Within LDA on r2SCAN+rVV10 geometries, a polar o-phase (Pca21) HfO2 (001) film with 6 layers of metal ions and vacuum on both sides (polarization along c, 1×2 cell, OH⁻-capped positive face and H⁺-capped negative face with 2 of each per cell, 1 Nb replacing Hf and 1 N replacing O per 52 Å² cell, dopants in the outermost cation layer of the H⁺-capped face) (remark: not checked against measurements; sensitive to the arrangement of H) is found to have a doping-induced change in the vacuum level difference (positive polar surface minus negative polar surface) of -1.10 eV. Within r2SCAN+rVV10, a free-standing (-111) slab of monoclinic (P21/c) ZrO2 with 6 cation layers (adsorbate 2 H2O on each face, 2 Y on Zr site(s) and 1 O vacancy per 44 Å² surface cell, dopants in the outermost cation layer) (remark: not checked against measurements; sensitive to the arrangement of H) is found to have a Δ(E_vac,near − E_vac,far) on doping (faces near to and far from the dopants) of -1.45 eV. Within r2SCAN+rVV10, a polar o-phase (Pca21) ZrO2 (001) film with 6 layers of metal ions and vacuum on both sides (polarization along the c axis, 1×2 cell, 2 added OH⁻ ions on the positive face and 2 added H⁺ ions on the negative face, 1 Nb_Zr with 1 N_O in the 53 Å² cell, dopants in the outer cation layer of the positive polar surface) (remark: not checked against measurements; includes a lasting rearrangement of the host; sensitive to the arrangement of H) is found to have a doping-induced change in the vacuum level difference (positive polar surface minus negative polar surface) of -0.17 eV. a free-standing (001) slab of monoclinic (P21/c) Hf0.5Zr0.5O2 with 6 cation layers (2×1 cell with Hf and Zr in alternating planes, unpassivated surfaces, 1 Mg replacing Hf and 1 O vacancy per 53-Å² cell, dopants centrally placed) was studied in LDA on r2SCAN+rVV10 geometries (remark: not checked against measurements; its sign can depend on which middle layer the dopants took), where its vacuum-level step of the doped film minus that of the undoped film (each as the originally higher-level face minus the other) equals 0.27 eV. Within LDA on r2SCAN+rVV10 geometries, a free-standing (-111) slab of monoclinic (P21/c) Hf0.5Zr0.5O2 with 6 cation layers (Hf and Zr in alternate planes, with 2 H2O taken up on each face, doped with 1 Si for Hf per 44 Å² cell, dopants in the middle layers) (remark: not checked against measurements; sensitive to the arrangement of H; its sign can depend on which middle layer the dopants took) is found to have a vacuum-level step of the doped film minus that of the undoped film (each as the originally higher-level face minus the other) of -0.43 eV. a polar o-phase (Pca21) HfO2 (010) film with 6 layers of metal ions and vacuum on both sides (polar axis c, unpassivated 2×1 cell, 1 Ti replacing Hf in a 53 Å² cell, dopants at mid-thickness) was studied in PBEsol on r2SCAN+rVV10 geometries (remark: not checked against measurements; its sign can depend on which middle layer the dopants took), where its vacuum-level step of the doped film minus that of the undoped film (each as the originally higher-level face minus the other) equals 0.02 eV. Within LDA on r2SCAN+rVV10 geometries, a polar o-phase (Pca21) ZrO2 (001) film with 6 layers of metal ions and vacuum on both sides (c-axis polar slab, 1×2 periodicity, 2 × (OH⁻ on the positive, H⁺ on the negative face), 1 La_Zr plus 1 H_i per 53 Å² cell, dopants in the top cation layer of the P+ surface) (remark: not checked against measurements; sensitive to the arrangement of H) is found to have a doping-induced change in the vacuum level difference (positive polar surface minus negative polar surface) of -0.33 eV. a free-standing (001) slab of monoclinic (P21/c) Hf0.5Zr0.5O2 with 6 cation layers (2×1 cell with Hf and Zr in alternating planes, unpassivated surfaces, 2 Gd replacing Hf and 1 O vacancy per 53-Å² cell, dopants centrally placed) was studied in LDA on r2SCAN+rVV10 geometries (remark: not checked against measurements; its sign can depend on which middle layer the dopants took), where its vacuum-level step of the doped film minus that of the undoped film (each as the originally higher-level face minus the other) equals -0.54 eV. Within PBEsol on r2SCAN+rVV10 geometries, a t-ZrO2 (101) slab in vacuum (P42/nmc, 6 cation layers) (indexed on a 3.6 × 3.6 × 5.2 Å cell, with 2 H2O taken up on each face, doped with 1 Sr for Zr and 1 O vacancy per 45 Å² cell, dopants in the second cation layer) (remark: not checked against measurements; includes a lasting rearrangement of the host; sensitive to the arrangement of H) is found to have a Δ(E_vac,near − E_vac,far) on doping (faces near to and far from the dopants) of -0.72 eV. Within r2SCAN on r2SCAN+rVV10 geometries, a t-HfO2 (101) slab in vacuum (P42/nmc, 6 cation layers) (indexed on a 3.6 × 3.6 × 5.2 Å cell, 2 H2O adsorbed on each face, 2 Gd substituting for Hf and 1 O vacancy per 45 Å² cell, dopants in the central layers) (remark: not checked against measurements; the doped film is only metastable; sensitive to the arrangement of H; its sign can depend on which middle layer the dopants took) is found to have a vacuum-level step of the doped film minus that of the undoped film (each as the originally higher-level face minus the other) of 0.84 eV. a polar o-phase (Pca21) ZrO2 (001) film with 6 layers of metal ions and vacuum on both sides (c as the polar axis, 1×2 supercell of area 53 Å², positive and negative faces capped with 2 OH⁻ and 2 H⁺ respectively, 1 Zr replaced by Sn in the cation layer nearest the negative face) was studied in r2SCAN on r2SCAN+rVV10 geometries (remark: not checked against measurements; sensitive to the arrangement of H), where its doping-induced change in the vacuum level difference (positive polar surface minus negative polar surface) equals 0.00 eV. Within r2SCAN on r2SCAN+rVV10 geometries, a free-standing (111) film of 6 cation layers cut from polar orthorhombic (Pca21) ZrO2 (polar axis c, with 1 × (OH⁻ added on the positive face and H⁺ added on the negative face), doped with 2 N for O and 1 O vacancy per 46 Å² cell, dopants in the outermost cation layer at the polarization's positive face) (remark: not checked against measurements; includes a lasting rearrangement of the host; sensitive to the arrangement of H) is found to have a doping-induced change in the vacuum level difference (positive polar surface minus negative polar surface) of -0.23 eV.